Computed values

- Sr3Ca2Sb3 (P63/mcm), Sc substituting for Ca, 1 in 8: DFT-PBEsol DOS near E_F (about ±0.4 eV) 0.471 states/eV per atom
- barium titanate (P2_1/m), Y substitutional on Ba (Y_Ba), site fraction 1/6: DFT (r2SCAN) substitutional energy 0.20 eV
- Li2PbSnS2Se2 (C2), Sb substitutional on S (Sb_S), site fraction 1/8: hybrid DFT (HSE06) computed widest gap in the density of states around E_F 0.844 eV, computed occupied-unoccupied gap 0.844 eV, net spin magnetisation per cell 1 Bohr magnetons, largest local spin magnetic moment μ_spin 0.484 Bohr magnetons
- NiCu3O6 (Cmmm), Cl substitutional on O (Cl_O) (4-fold site), site fraction 1/18: DFT (r2SCAN) lattice parameter a 7.358 angstrom, cell length b 9.570 angstrom, c 2.895 angstrom, mean dopant-site bond length (CN = 2) 2.161 angstrom, relative change in volume per atom 4.597 %
- YPd2Sn2 (100) (P4/nmm), 4.4-Å-thick slab: rev-vdW-DF2 WF 4.22 eV
- HfIrAl5 (P4/mmm): r2SCAN-L DOS near E_F (about ±0.4 eV) 0.329 states/eV per atom
- Ti3Cr2N5 (001) (Immm), 7.3-Å-thick slab: MS-PBEl WF 3.18 eV
- Sr2Au4ZnGe3 (P-4m2), neutral missing Ge atom (v_Ge) (4-fold site), vs. pure elements, 30 atoms/cell: DFT-PBEsol energy of formation 1.44 eV
- Ti6CuRhPt4 (I4/mmm): hybrid DFT (HSE06) computed band gap E_g 0.00 eV
- HfTi2VN4 (P4mm), Zr substituting for Ti (site 1 of 2), 1 in 8: DFT-PBEsol DOS near E_F (about ±0.4 eV) 0.541 states/eV per atom
- In3Al6B2C (C2/m): hybrid DFT (HSE06) formation energy per atom 0.11 eV/atom
- TaAl2 (Pnma), Ti substitutional on Ta (Ti_Ta), site fraction 1/8: hybrid DFT (HSE06) substitutional energy -0.49 eV
- Ba3SrNb2O9 (P-3m1), Zr substitutional on Nb (Zr_Nb), site fraction 1/4: DFT (r2SCAN) net spin magnetisation per cell 1 Bohr magnetons, largest local spin magnetic moment μ_spin 0.294 Bohr magnetons
- VMo4Si3 (101) (I4/mcm), 10.7-Å-thick slab: vdW-DF3-opt2 computed band gap E_g 0.00 eV
- Sc6Sn2Si (P31m), Nb substitutional on Sc (Nb_Sc) (12-fold site), site fraction 1/18: PET-OMat-S (machine-learned potential) substitutional energy 0.40 eV
- CoSeBr (P-1), Bi substitutional on Se (Bi_Se), site fraction 1/12: DFT (LDA) (remark: doubtful: the moment doesn't fit the electron count, so bands are partly filled on this k-mesh) net spin magnetisation per cell 0.857 Bohr magnetons, largest local spin magnetic moment μ_spin 0.257 Bohr magnetons
- Cr2Co (I4/mmm), neutral Cr antisite on the Co site (Cr_Co), 27-atom simulation cell: DFT-PBEsol DOS near E_F (about ±0.4 eV) 1.018 states/eV per atom
- Ca6GeO8 (Fm-3m), neutral native O interstitial (O_i), vs. pure elements, 30 atoms/cell: DFT (r2SCAN) energy of formation 0.46 eV
- Hf2Co2In (100) (P4/mbm), 10.6-Å-thick slab: HSEsol computed band gap E_g 0.00 eV
- TaWO4 (100) (Pmn2_1), 8.3-Å-thick slab: DFT (r2SCAN) DOS near E_F (about ±0.2 eV) 0.226 states/eV per atom
- LaRu2B2, (010) slab, roughly 9 angstroms thick: DFT (r2SCAN) DOS near E_F (about ±0.2 eV) 0.578 states/eV per atom
- AgIn3P2Te2 (P-4m2): hybrid DFT (HSE06) computed widest gap in the density of states around E_F 0.703 eV, computed occupied-unoccupied gap 0.703 eV
- Co5Pd3 (P3m1), (11-20) surface, 6.5 Å film: DFT (r2SCAN) specific surface energy 1.92 J/m2
- Ti3CrPt12 (P4/mmm): DFT-PBEsol DOS near E_F (about ±0.4 eV) 0.628 states/eV per atom, DOS spin polarization near E_F 36.42 %, largest local spin magnetic moment μ_spin 3.122 Bohr magnetons
- Zr2TiS6 (P-3m1), neutral missing Ti atom (v_Ti), 36-atom simulation cell: DFT (LDA) (remark: doubtful: the moment doesn't fit the electron count, so bands are partly filled on this k-mesh) net spin magnetisation per cell 0.622 Bohr magnetons, largest local spin magnetic moment μ_spin 0.128 Bohr magnetons
- PdIn (Pm-3m), Ca substitutional on Pd (Ca_Pd), site fraction 1/16: DFT-PBEsol substitutional energy 1.08 eV
- La4YSc3O12 (P-1): DFT (r2SCAN) (remark: doubtful: it includes the strain energy of another functional's geometry) formation energy referenced to the Pnma phases of LaScO3 and LaYO3 12.14 meV atom⁻¹
- Ti5Co6Cu (Immm): DFT-PBEsol elastic Debye temperature θ_D 383.9 K
- PtAgO2 (C2/m): DFT (LDA) computed occupied-unoccupied gap 0.000 eV
- Ca3Cu6As3Sb2P (P31m): DFT-PBEsol DOS near E_F (about ±0.4 eV) 0.524 states/eV per atom
- V2CrS6 (P-1), In substitutional on Cr (In_Cr), site fraction 1/4: rVV10 (remark: doubtful) lattice parameter a 3.329 angstrom, cell length b 7.063 angstrom, c 7.773 angstrom, mean dopant-site bond length (CN = 6) 2.595 angstrom, relative change in volume per atom 4.972 %
- tetragonal silver cadmium iodide (I-42m): GFN1-xTB (tight binding) CBM effective mass 0.55 m_0